Calculations on Cd-site Cu in CdAs₂ (space group I4₁22, tetragonal) (1 in 8) with DFT-PBEsol yield an energy of substitution of 0.97 eV.
Calculations on a (001) film of RuIr3Co (about 10 Å thick (on the ordered crystal's own axes)) with DFT (r2SCAN) (remark: doubtful) yield a net spin moment of 0.30 μB per atom.
With MEAM (force field), we obtain for Pd₂Al(100) (space group Pnma, orthorhombic) (10.8 Å film) an E_surf of 1.57 J/m^2.
Calculations on ZrTi₃C₂S₂ (space group P3m1, trigonal) with DFT (LDA) (remark: doubtful: it includes the strain energy of another functional's geometry) yield a ΔH_f of -1.49 eV/atom.
Calculations on Ru-site Rh in B2 RuAl (1 in 16) with MS-PBEl yield a density of states within about 0.4 eV of the Fermi energy of 0.720 states/eV per atom.
With hybrid DFT (HSE06), we obtain for B-site Ga in V₅BGe₃ (space group P6₃/mcm, hexagonal) (1 in 4) a density of states within about 0.4 eV of the Fermi energy of 0.464 states/eV per atom.
Calculations on Ta5NbC3Se6 (space group Cm) with r2SCAN+D3(BJ) yield an average volume per atom of 17.3 Å^3/atom.
Calculations on P-site Ge in ferroelectric KH₂PO₄ (1 in 4) with TASK yield a total spin moment per cell of 1 μ_B and a largest on-site spin moment of 0.424 μ_B.
Calculations on Ti-site W in ZrTiPd₂Cu₂Al₂ (space group P4̄m2, tetragonal) (1 in 4) with DFT (r2SCAN) yield a density of states within about 0.4 eV of the Fermi energy of 0.338 states/eV per atom.
Calculations on a neutral Au-on-Ag antisite in Au₄AgZn₂Al (space group R3̄m, rhombohedral) (32-atom cell, from the pure elements) with DFT (r2SCAN) yield a ΔE_f of 0.10 eV.
Calculations on a neutral Al-site vacancy (site 3 of 6) in ScInAl₆N₈ (space group P3m1, trigonal) (48-atom cell, from the pure elements) with DFT-PBEsol yield a ΔE_f of 9.22 eV.
With MACE-MPA-0 (machine-learned potential), we obtain for YCu4Ga6 (space group P-6m2) a c44 of 35.66 GPa and a Poisson's ratio from the Hill-averaged bulk and shear moduli of 0.360.
With DFT-PBEsol, we obtain for AgZnGa (space group P3m1, trigonal) an average volume per atom of 15.9 Å^3/atom.
With HSE06+D3(BJ), we obtain for a 2D form of WMoS₄ (space group Cmm2, orthorhombic) (4 layers) a conduction band minimum below the vacuum level of 4.08 eV.
With DFT-PBEsol, we obtain for Ba₄SbTe₂Cl(100) (space group I4/mmm, tetragonal) (3.4 Å film) an E_surf of 0.37 J/m^2.
With HISS, we obtain for Cd₂Zn₃S₅(100) (space group C2, monoclinic) (17.6 Å film) a theoretical E_gap of 2.56 eV.
With PET-OMat-S (machine-learned potential), we obtain for Mg₄IrRhGe₂(112̄0) (space group P6̄m2, hexagonal) (10.7 Å film) an E_surf of 1.08 J/m^2.
Calculations on Ti5WCo4 (space group P4/mmm) with hybrid DFT (HSE06) yield a theoretical E_gap of 0.00 eV.
With DFT (r2SCAN), we obtain for Ge substituting for Co in Co2ZrSi2 (space group I4/mmm) (1 in 10) an energy of substitution of 2.41 eV.
Calculations on Rh2NiZn4 (space group I4/mmm) with hybrid DFT (HSE06) yield a density of states within about 0.4 eV of the Fermi energy of 0.154 states/eV per atom.
Calculations on TiCo₄Ni₄ (space group I4/mmm, tetragonal) with SOGGA (remark: doubtful: it includes the strain energy of another functional's geometry) yield a ΔE_mix vs. I4/mmm TiNi₈ and I4/mmm TiCo₈ of 18.74 meV atom⁻¹.
With hybrid DFT (HSE06), we obtain for the (110) surface of Ti3Cu (space group P4/mmm) (4.0 Å film) a theoretical E_gap of 0.00 eV.
With r2SCAN-L, we obtain for Mg₃ZrPt₂ (space group Pmc2₁, orthorhombic) a density of states within about 0.4 eV of the Fermi energy of 0.514 states/eV per atom.
Calculations on Ta-site Re (7-fold site) in Ta₃B₄ (space group Immm, orthorhombic) (1 in 15) with DFT (r2SCAN) yield a density of states within about 0.4 eV of the Fermi energy of 0.285 states/eV per atom.